HSE06 ΔSCF on r²SCAN geometries predicts that an O vacancy complexed with a Sc atom occupying a Hf lattice site in ordered Hf₀.₅Zr₀.₅O₂ (Pc) (polar orthorhombic phase, Hf and Zr in alternate (001) planes, charge +1, on the O site with 2 Hf at 2.04 to 2.13 Å and 1 Zr at 2.17 Å, atom: Hf with 6 O at 2.00 to 2.23 Å, 2.4 Å from the defect) (remark: such values missed their lab check, which had only other elements; the frozen core may make Hf's shifts 10 to 20% too large) has a ΔBE(Hf 4f) vs. defect-free bulk of 0.14 eV.

RPBE predicts that nickel substituted for silicon at the coherent interface between C54-phase TiSi₂(001) and oxygen-terminated alpha-quartz SiO₂(0001) (area per solute 0.59 nm², commensurate at 1:1 surface cells, twist angle of 0.1°, in-plane strains of -2.9% and -3.4% in SiO₂, lattice axes labelled a < b < c) (remark: not checked against measurements; an idealized interface, with no sites tried inside the SiO2) has a solute segregation energy to the energetically preferred site from a substitutional site in bulk TiSi₂ (negative if bound) of -1.43 eV.

CCSD(T)//ωB97X-D3(BJ) predicts that the gas-phase protolysis Hf(NH2)I3 + NH3 → Hf(NH2)2I2 + HI (remark: the same calculation in ωB97M-V missed its lab check on transition metals' reaction enthalpies) has a ΔH_rxn at 298 K of 68.4 kJ mol⁻¹.

rev-vdW-DF2//r²SCAN+rVV10 gives the reaction Ga* + 3 F* + H(Me2amd)(g) → Ga vacancy + GaF2(Me2amd)(g) + HF(g) (Me2amd = N,N'-dimethylacetamidinate) at a top Ga atom (originally bonded to 6 F) on GaF₃(011̄2) (6-fold coordinated site) (surface unit cell of 2.01 nm²) (remark: r2SCAN+rVV10 missed its lab check on which materials etch) a net reaction energy per atom removed of 2.95 eV.

PBEsol predicts that aluminum-substituted ZrO₂ in the polar oIII phase (Pca2_1, 12.5 cat.% dopant aggregated on neighboring cation sites, compensated by V_O on 3.12% of the O sublattice) (polarization flipped uniformly in a stress-free Zr₂₈Al₄O₆₂ cell, polar layers and nonpolar spacers trading roles) (remark: the same calculation in r2SCAN+rVV10 missed its lab check; real films switch at far lower fields) has a theoretical intrinsic coercivity from the steepest slope of the polarization-reversal path, forward of 6.0 MV/cm and a backward intrinsic coercive field (maximum-slope estimate from the switching path) of 5.7 MV/cm.

BEEF-vdW on rev-vdW-DF2 geometries predicts that an ordered monolayer of the amine C10H6F17N (R-NH2 → RNH2*, R = 1H,1H,2H,2H-perfluorodecyl) on clean AlN(101̄0) (remark: this kind of calculation missed its lab check; at one density or more, protons moved, so the layer isn't quite the equation's product) has a packing density with the lowest energy per molecule among 2.16, 2.59 and 3.24 of 3.24 molecules/nm².

r²SCAN+rVV10//rev-vdW-DF2 predicts that the reaction Ru(hfac)2(CO)2* → Ru(hfac)2(CO)* + CO* on Ru(0001) precovered with 0.6 hfac per nm² (1.59 nm² cell, hfac: hexafluoroacetylacetonate) (remark: the same calculation in rev-vdW-DF2 missed its lab check on clean surfaces' barriers; an adsorbed state may be short-lived) has a transition-state energy relative to the adsorbed reactant of 0.43 eV.

r²SCAN gives a regular O atom (as a self-trapping site) near the interface of SiO2 on the polar faces of 4H-SiC (0.9 Å into a-SiO₂ from interface 1 (a-SiO₂ on Si-face (0001) 4H-SiC), 2 Si neighbors) (remark: one site in one model; shallow levels aren't counted) a most stable charge state from the VBM to the CBM of 4H-SiC of 0.00 e.